According to PBEsol on r2SCAN geometries, a lattice N atom given an initial recoil energy in boron nitride in F-43m (32.6 eV PKA bonded to 4 B, 184-atom supercell, 0 K, recoil along [-0.08 -1 -0.75], 33° from the direction to a bonded neighbor, impact parameter 0.4 Å relative to the N atom 2.5 Å ahead, single trajectory) (remark: not checked against measurements) has an excess potential energy ΔE_pot over the pristine lattice at the trajectory's highest-energy snapshot of 24.85 eV.